Computed values

With PET-MAD-S 1.6 (machine-learned potential), we obtain for TiPd2Zn in I4/mmm, No. 139 a VRH shear modulus G of 62.07 GPa, an E_Hill of 162.8 GPa, a stiffness matrix element C11 of 190.0 GPa, a stiffness matrix element C12 of 112.1 GPa, a stiffness matrix element C13 of 121.8 GPa and a stiffness matrix element C33 of 204.4 GPa.